Simulation summary

Task: estimate the rev-vdW-DF2 result for Ru(10-15) with adsorbed cyclo-CH2CH2CH2CHCH.
Answer: shortest C-Ru distance (adsorbate C, surface Ru) 2.11 angstrom, shortest H-Ru distance (adsorbate H, surface Ru) 1.95 angstrom, maximum C-C bond length within the adsorbate 1.54 angstrom and d(C–H) in the adsorbate 1.17 angstrom